At the optPBE-vdW level, Co2Cu5 [C2/m] shows a N(E) within ~0.2 eV of EF of 0.651 states/eV per atom, a degree of spin polarisation around EF of -49.17 % and a maximum atom-resolved spin moment of 1.474 Bohr magnetons. According to PBE0, HgZn7Se8 [Pm] has a calculated width of the largest electronic gap close to EF of 2.393 eV and a calculated HOMO-LUMO gap of 2.393 eV. According to TASK, ThFeH6 (thorium iron hydride) [R-3m] has a calculated width of the largest electronic gap close to EF of 1.911 eV and a calculated HOMO-LUMO gap of 1.911 eV. At the LDA+U+SOC level, a (11-20) slab of TlCrVI6 (thallium chromium vanadium iodide) [P312] (3.5 Å film) (remark: doubtful: a label or description may not fit the structure that was computed) shows a CBM depth below vacuum of 4.51 eV.